GeSi5N8 (Pm), +2.4% uniaxial strain along [001], other dimensions held | PBEsol | mean distance to the nearest neighbour 1.755 Å | shortest distance from N to its first shell of neighbours 1.738 Å | longest distance from N to its first shell of neighbours 1.846 Å
hexagonal NiP (P63/mmc), keeping the NiAs lattice | PBE | mean distance to the nearest neighbour 2.455 Å | mean distance from the P site to its 6 nearest neighbours 2.455 Å
hexagonal CuAlCo2 (P-6m2), keeping the Co2NiCu lattice | PBE | mean distance to the nearest neighbour 2.483 Å | mean distance from the Al site to its 12 nearest neighbours 2.488 Å
rhombohedral Ru2BiTiO6 (R3), (11-20)-plane biaxial strain: +3%, cell clamped out of plane | PBEsol | mean distance to the nearest neighbour 2.038 Å | shortest distance from Bi to its first shell of neighbours 2.243 Å | longest distance from Bi to its first shell of neighbours 2.299 Å
Cd2Mn2SeTe3 (Cm), +4.5% biaxial strain in the (001) plane, other dimensions held | PBEsol | mean distance to the nearest neighbour 2.704 Å | shortest distance from Cd to its first shell of neighbours 2.708 Å | longest distance from Cd to its first shell of neighbours 2.898 Å
rhombohedral Zr2Hf2C3N (R-3m), (0001)-plane biaxial strain: -3.6%, cell clamped out of plane | PBEsol | mean distance to the nearest neighbour 2.228 Å | shortest distance from C to its first shell of neighbours 2.199 Å | longest distance from C to its first shell of neighbours 2.299 Å
TaSe2, isolated sheet, keeping the MoSe2 lattice | PBEsol | mean distance to the nearest neighbour 2.557 Å | height between the outermost atoms 3.451 Å | mean distance from the Ta site to its 6 nearest neighbours 2.557 Å
rhombohedral LaSc3O6 (R3), keeping the Sc3InO6 lattice | PBE | mean distance to the nearest neighbour 2.068 Å | mean distance from the La site to its 6 nearest neighbours 2.461 Å